DFT (r2SCAN) run on HfCoZn11 (C2/m) finished: formation energy per atom = -0.1 eV atom⁻¹
hybrid DFT (HSE06) run on K2Li2USe4 (C2/m) finished: theoretical smallest valence-to-conduction band separation at the same k-point = 2.45 eV